[DFT-r2SCAN] amorphous In-Zn mixed oxide with a molar In-to-Zn ratio of 2:1, In atom (bonded to 6 O; 3.31 Å from the defect) at an O vacancy (charge 0; the missing O was bonded to 1 In and 3 Zn; nearest metals Zn at 1.9 Å, In at 2.2 Å, Zn at 2.3 Å, Zn at 2.3 Å and In at 3.3 Å) (remark: not checked against measurements; a learned potential made the glass; includes a lasting rearrangement of the glass; with the core hole its sign may differ): initial-state chemical shift of the In 1s binding energy from its mean in the defect-free film = -0.32 eV, initial-state In 1s core-level shift (CLS) from the same atom's binding energy in the pristine structure = -0.15 eV
[transition-state theory with Eckart tunneling on PW6B95-D3(BJ)//ωB97X-D3(BJ)] gas-phase ligand-exchange reaction WO₂(CH₃)Cl + Al(CH₃)₃ → WO₂(CH₃)₂ + Al(CH₃)₂Cl (remark: not checked against measurements; overstated, as the saddle lies below the reactants; the pair may be trapped as a complex): log10 k at 100 °C (high-pressure limit, k in cm³ molecule⁻¹ s⁻¹) = -9.6, log10 k at 200 °C (high-pressure limit, k in cm³ molecule⁻¹ s⁻¹) = -10.5, log10 k at 300 °C (high-pressure limit, k in cm³ molecule⁻¹ s⁻¹) = -11.4, log10 k at 400 °C (high-pressure limit, k in cm³ molecule⁻¹ s⁻¹) = -12.0
[DFT-HSE06] cubic Y₂O₃ (Ia3̄, #206), V_O–Ge_Y complex, charge 0, spin 1/2, on the Y site with 6 O at a mean 2.28 Å, about C1 symmetry, nucleus: Y with 5 O at 2.21 to 2.30 Å, 3.79 Å from the atom with the most spin (remark: this charge is never the stable one): Voronoi spin population of the atom = 0.155 electrons, s-orbital spin population in the atom's PAW sphere = 0.011 electrons, integrated p spin density inside the atomic PAW sphere = 0.034 electrons, d-orbital spin population in the atom's PAW sphere = 0.035 electrons, N_f↑ − N_f↓ in the atom's PAW sphere = 0.002 electrons
[RPBE//rev-vdW-DF2] N(CH₃)₂ ligand loss from adsorbed Al(N(CH₃)₂)3, Al(N(CH₃)₂)3* → Al(N(CH₃)₂)2* + N(CH₃)₂*, on the Al-terminated Ni₂Al₃(101̄1) surface: reaction barrier measured from the adsorbed reactant = 0.92 eV, E_a,app (from the gas-phase reactant) = -0.65 eV
[r2SCAN with HSE06 band edges] Si₂CN₄ (Aea2, #41), Sc_Si center (remark: a further charge may be stable; this method missed its lab check): q_max (stable charge states) = 0.00 e, lowest thermodynamically stable charge state = -1 e
[DFT-HSE06] diamond cubic Si (Fd3̄m, #227), V_Si–Ga_Si complex, lowest-energy structure taken separately for each charge (remark: the spin is unsure; it may have changed its form): E_f(ε) − E_f(0) for charge state q = -1 with E_F at the VBM, biaxial strain ε = -2% in the (001) plane, most favorable orientation = -390 meV
[rev-vdW-DF2] reaction NH₃* + Br* → NH₂* + HBr* on Mo(321) precovered with 6.3 Br per nm², slab area 1.11 × 10⁻¹⁴ cm² per cell (remark: this method missed its lab check on clean surfaces' barriers; it binds differently on the clean surface; the clean surface's value is doubtful): coverage-induced shift of the transition-state energy from its clean-surface value, both relative to the gas phase = 1.18 eV
[DD-PBE0 on HSE06 geometries] low quartz (SiO₂), Zr_Si–S_O complex, +1 charge state, S = 1/2, symmetry close to C1: N↑ − N↓ summed over all O atoms = 0.11 electrons, N↑ − N↓ summed over all S atoms = 0.89 electrons, N↑ − N↓ summed over all Si atoms = 0.01 electrons, N↑ − N↓ summed over all Zr atoms = -0.01 electrons
[RPBE//rev-vdW-DF2] the reaction H2O* + I* → HI* + OH* on Al/Cu-terminated θ-CuAl2(101): barrier height from the separately adsorbed reactants = 0.85 eV
[r2SCAN+rVV10//rev-vdW-DF2] adsorbed BHF₂ on Pt(111) (remark: the same calculation in rev-vdW-DF2 missed its lab check on binding energies; some starts fell apart, so it may be short-lived): free energy of adsorption with harmonic vibrational contributions at 200 °C and 10 Pa = 0.86 eV, free energy of adsorption with harmonic vibrational contributions at 300 °C and 10 Pa = 1.05 eV, free energy of adsorption with harmonic vibrational contributions at 400 °C and 10 Pa = 1.25 eV
[optB88-vdW//rev-vdW-DF2] SiH3Cl adsorbed on Si-terminated CoSi2(111) precovered with 2.7 Me-amd per nm², 1.49 nm² cell, Me-amd: N,N'-dimethylacetamidinate (remark: the same calculation in rev-vdW-DF2 missed its lab check on clean surfaces; the layer has a lower arrangement that the search missed; the clean surface's cell may differ in width): change in adsorption energy relative to the clean surface (positive = weaker binding) = -0.30 eV
[optB88-vdW//rev-vdW-DF2] the reaction SiH4* → SiH3* + H* on Ir(211) precovered with 14.6 F per nm², 1.09 nm² cell (remark: the same calculation in rev-vdW-DF2 missed its lab check on clean surfaces' barriers; the layer has a lower arrangement that the search missed; counts from the reactant's rearranged layer; the top may be too high, as its layer is in a higher form than the reactant's; the barrier may be too low, as DFT didn't follow the whole path; any barrier to entering the layer is left out): E_a,app (from the gas-phase reactant) = 0.15 eV
[DFT-HSE06] luzonite Ga₃AlAs₄, Nᵢ center, alloy with ordered site occupancies (remark: a lower state may be missing; this method missed its lab check): acceptor level (−/0) above E_v = 0.81 eV, acceptor level (−/0) below E_c = 0.86 eV
[TASK] Mg substituting for Ga near the interface of Al₂O₃ on Al₀.₂₅Ga₀.₇₅N(0001), at a depth of 3.5 Å in Al₀.₂₅Ga₀.₇₅N, measured from interface 1 between its Ga face (0001) and Al₂O₃ (remark: one site in one model; the same calculation in HSE06 missed its lab check): defect transition level (0/-1) above E_V of Al₀.₂₅Ga₀.₇₅N = 0.07 eV
[RPBE on rescaled r2SCAN geometries] NbAs (I4₁md, #109), freestanding 2.95 nm (001) film, 20 atomic planes, different top and bottom terminations (top: Nb), ordered array of 8.3 H adatoms per nm² on the upper surface, at 300 K, current flow in the poorer-conducting in-plane ⟨100⟩ direction (remark: not checked against measurements; functionals differ widely on its moments): width-normalized ballistic conductance = 7.51 G₀/nm, ballistic conductance per unit cross-sectional area = 0.196 ×10¹⁵ S/m², ballistic conductance per area normalized to the bulk value = 3.67, σ/σ_bulk in the constant relaxation time approximation with τ = τ_bulk = 2.56, ballistic conductance relative to the clean film along the same crystal direction = 0.986
[binary-encounter-Bethe (BEB) theory on G0W0 levels//ωB97X-D3(BJ)] gaseous P(tBu), name: (tert-butyl)phosphorus (remark: this method missed its lab check): peak total electron-impact ionisation cross-section = 15.7 Å²
[RPBE//rev-vdW-DF2] reaction SiHCl₃* → SiHCl₂* + Cl* on Si-terminated PtSi(011) (axes b < a < c) precovered with 15.8 Si per nm², slab area 1.58 × 10⁻¹⁴ cm² per cell (remark: the search may have missed a lower arrangement of the layer; the saddle is mainly another motion than the bond's breaking; the clean surface's value is doubtful; it binds differently on the clean surface): coverage-induced shift of the transition-state energy from its clean-surface value, both relative to the gas phase = 0.10 eV
[r2SCAN on r2SCAN+rVV10 geometries] hydroxylated monoclinic ZrO₂(001) surface (7.5 bridging OH/nm²), surface O atom (bonded to 2 Zr, and to Hf of the adsorbate; 0.2 Å below the adsorbate-free surface's top heavy atom; O-Zr 2.14 to 2.17 Å, O-adsorbate Hf 2.00 Å) beside the adsorbed product of the step O-H* + O-Hf(C5H5)(NMe2)2* → (O)2Hf(C5H5)(NMe2)* + HNMe2 (earlier: HfCp(NMe2)3 binds at O-H and loses NMe2 as HNMe2), adsorbed at an areal density of 0.93/nm² (remark: the product may have lower forms): Bader effective charge of oxygen in the ground state = -1.30 e, net Bader charge of the core-ionized oxygen atom, core-hole charge included = -0.80 e
[r2SCAN on HSE06 geometries] Si2N2O (Cmc21), B on Si's site next to P on Si's site, charge -1, spin 1/2, about C1 symmetry, nucleus: N with 1 B at 1.59 Å, 1 P at 1.68 Å and 1 Si at 1.74 Å, 1.68 Å from the atom with the most spin (remark: this charge is never the stable one): ¹⁴N NQCC = -2.13 MHz, Voronoi spin population of the atom = 0.120 electrons
[LAK on r2SCAN geometries] amorphous oxide with a metal composition of In:Ga:Zn = 2:1:3, O atom (bonded to 2 In and 2 Zn; 3.12 Å from the defect) at an O vacancy (charge 0; the missing O was bonded to 3 In and 1 Zn; nearest metals In at 1.7 Å, Zn at 1.9 Å, In at 2.5 Å, In at 2.6 Å and In at 3.2 Å) (remark: such values missed their lab check; a learned potential made the glass; includes a lasting rearrangement of the glass): C_Q(¹⁷O) = -1.10 MHz
[HSE06 on r2SCAN+rVV10 geometries] bilayer of PtSSe (S-Pt-Se from the bottom) on PtSSe (Se-Pt-S from the bottom) in AcB CaB stacking, atomic planes listed from the bottom, A/B/C for anions and a/b/c for cations (remark: not checked against measurements): computed bandgap energy = 1.4 eV
[PBEsol on rescaled r2SCAN geometries (VASP)] C (Fd3̄m, #227), Se_C at the ISF on the (111) plane, charge state 0 (remark: not checked against measurements; a lower structure may be missing): E_seg at the site nearest the fault plane, negative for binding = -0.663 eV
[rev-vdW-DF2 with spin-orbit coupling] bilayer of GaSe-type GaInTe2 (Te-Ga-In-Te from the bottom) on GaSe-type GaInTe2 (Te-In-Ga-Te from the bottom) in AbbA CbbC stacking, atomic planes listed from the bottom, A/B/C for anions and a/b/c for cations (remark: not checked against measurements): valence band maximum at 0.14 of the way from Γ to M relative to the upper vacuum level = -5.044 eV, proportion of the valence-band-edge state localised in layer 1 from the bottom = 50 %, proportion of the valence-band-edge state localised in layer 2 from the bottom = 50 %, zone-center conduction-band minimum (CBM) measured from the upper-surface vacuum level = -4.421 eV, fraction of the CBM probability density in layer 1 from the bottom = 50 %, fraction of the CBM probability density in layer 2 from the bottom = 50 %
[r2SCAN + transition-state theory with a kT/h prefactor] N dangling bond (backed by two Si and one Ga) near the interface of Si₃N₄ on the polar faces of Al₀.₂₅Ga₀.₇₅N, 1.5 Å into the amorphous Si3N4 from interface 1, the metal face, (0001), of Al0.25Ga0.75N against Si3N4, total charge 0, reaction: N-H + H′2 → N-H′ + HH′ (remark: one path at one site in one model; not checked against measurements): log10(k_forward [s⁻¹]), ZPE included, at 125 °C = -4.5, log10(k_forward [s⁻¹]), ZPE included, at 400 °C = 2.9, log10 of the ZPE-corrected reverse rate constant in s⁻¹ at 125 °C = -4.5, log10 of the ZPE-corrected reverse rate constant in s⁻¹ at 400 °C = 2.9